VN2F4 (P2/m)
functional: HSE06
calculated minimum direct band gap: 4.15 eV

Fe2TlLiCl8 (C2/m)
functional: HSE06
calculated minimum direct band gap: 3.29 eV
calculated E_g (with SOC): 3.22 eV

PaCrCoO6 (P-1)
functional: r2SCAN+U
calculated minimum direct band gap: 1.10 eV
calculated E_g (with SOC): 1.03 eV

Nb3TeBr4Cl3 (P3m1)
functional: HSE06
calculated minimum direct band gap: 1.59 eV
calculated E_g (with SOC): 1.58 eV
calculated smallest same-k valence-to-conduction gap with SOC: 1.58 eV

zinc sulfate (ZnSO4) (F-43m)
functional: GW (G0W0@r2SCAN)
calculated minimum direct band gap: 8.74 eV
spectral weight of the quasiparticle peak at the VBM: 0.81
quasiparticle residue at the bottom of the conduction band: 0.88
calculated E_g (with SOC): 8.74 eV
calculated smallest same-k valence-to-conduction gap with SOC: 8.74 eV

ZrRb2Br8 (C2/m)
functional: r2SCAN+rVV10
calculated minimum direct band gap: 2.16 eV

Y2Si2O7 (P21/m)
functional: HSE06
calculated minimum direct band gap: 6.39 eV
calculated E_g (with SOC): 6.39 eV

PuAuCd2O6 (C2/m)
functional: r2SCAN
calculated minimum direct band gap: 1.22 eV
calculated E_g (with SOC): 1.08 eV

U2LiKS5 (I4/mcm)
functional: r2SCAN
calculated minimum direct band gap: 0.68 eV
calculated E_g (with SOC): 0.54 eV

Sr17Ge6N14 (P-1)
functional: r2SCAN
calculated minimum direct band gap: 0.36 eV

TlSbB2O6 (Cc)
functional: HSE06
calculated minimum direct band gap: 4.56 eV
calculated E_g (with SOC): 4.56 eV
calculated smallest same-k valence-to-conduction gap with SOC: 4.56 eV

C10H6N2O2 (P-1)
functional: HSE06
calculated minimum direct band gap: 2.69 eV
calculated E_g (with SOC): 2.64 eV